Pd3Pt5Ag (Imm2)
functional: DFT-PBEsol
bulk modulus B0: 239 GPa